Computed values

amorphous Zr85Hf15 oxide; r2SCAN meta-GGA (remark: a learned potential made the glass); static dielectric constant: 22.0
amorphous As37In15Se48; r2SCAN meta-GGA (remark: a learned potential made the glass); static dielectric constant: 15.5
amorphous germanium-antimony-tellurium-sulfur (30 at.% Ge, 28 at.% Sb, 9 at.% Te and 33 at.% S); r2SCAN meta-GGA (remark: a learned potential made the glass); static dielectric constant: 25.3
amorphous Zn30Sn28In24Ga18 oxide; r2SCAN meta-GGA (remark: a learned potential made the glass); static dielectric constant: 15.1
a-Si25.6Ba12.1Mg5.6O32.3N24.4; r2SCAN meta-GGA (remark: a learned potential made the glass); static dielectric constant: 11.0
amorphous Zr61La24Hf15 oxide; r2SCAN meta-GGA (remark: a learned potential made the glass); static dielectric constant: 24.3
a-Ta22.7Hf6.8O70.5; r2SCAN meta-GGA (remark: a learned potential made the glass); static dielectric constant: 18.2
a-In23.9Sn8.4Zn7.6O60.2; r2SCAN meta-GGA (remark: a learned potential made the glass); static dielectric constant: 15.2
a-Nb18.2Ta8.4Ti2.3O71.1; r2SCAN meta-GGA (remark: a learned potential made the glass); static dielectric constant: 24.5
a-La15.8Ti12.6Hf7.6O64; r2SCAN meta-GGA (remark: a learned potential made the glass); static dielectric constant: 21.9
a-Hf19.9Al13.1Si2.5O64.5; r2SCAN meta-GGA (remark: a learned potential made the glass); static dielectric constant: 14.9
amorphous Si53Ti22Al14Zn11 oxide; r2SCAN meta-GGA (remark: a learned potential made the glass); static dielectric constant: 7.45
amorphous Hf70La30 oxynitride with 31% N; r2SCAN meta-GGA (remark: a learned potential made the glass); static dielectric constant: 24.4
a-Si27Ca15.9O31.4N25.7; r2SCAN meta-GGA (remark: a learned potential made the glass); static dielectric constant: 9.82
amorphous Hf51Si24Y19La6 oxide; r2SCAN meta-GGA (remark: a learned potential made the glass); static dielectric constant: 15.7
amorphous La74Hf15Y11 oxynitride with 9% N; r2SCAN meta-GGA (remark: a learned potential made the glass); static dielectric constant: 26.6
a-Si25.6Al13.2O41.6N19.6; r2SCAN meta-GGA (remark: a learned potential made the glass); static dielectric constant: 6.88
a-Zr26.7Y8O65.3; r2SCAN meta-GGA (remark: a learned potential made the glass); static dielectric constant: 21.2
a-Al15Ta10.6Hf8.5O65.9; r2SCAN meta-GGA (remark: a learned potential made the glass); static dielectric constant: 13.8
amorphous La34Hf31Ti19Al16 oxide; r2SCAN meta-GGA (remark: a learned potential made the glass); static dielectric constant: 20.8
amorphous La69Zr31 oxide; r2SCAN meta-GGA (remark: a learned potential made the glass); static dielectric constant: 24.3
a-Ta24.2La6.1O69.7; r2SCAN meta-GGA (remark: a learned potential made the glass); static dielectric constant: 19.2
a-Al34.8Hf2.3Zr2O60.9; r2SCAN meta-GGA (remark: a learned potential made the glass); static dielectric constant: 9.79
a-Hf15.3Al13.1Ti7.1O64.5; r2SCAN meta-GGA (remark: a learned potential made the glass); static dielectric constant: 17.5